First-principles data

- a-SiO2 with a surface OH coverage of 4.1 per nm², reaction O-[C4H12NSi]* + HfCl4 → O-HfCl3* + [C4H12NSi]Cl at a full inhibitor layer of bis(dimethylamino)dimethylsilane (bound by SiMe2(NMe2)2 + H* → SiC4H12N* + C2H7N; 2.1 per nm²), less one molecule per cell,, 10 Pa gas pressure, 1.45 nm² cell: transition-state theory on optB88-vdW//r²SCAN+rVV10 (remark: not checked against measurements; one patch of a glass that a learned potential made; the reference layer relaxed to a lower form; the slab has a lower form; with estimated vibrations) common logarithm of the forward reaction rate coefficient (per second, from the adsorbed state) at 250 °C -2.8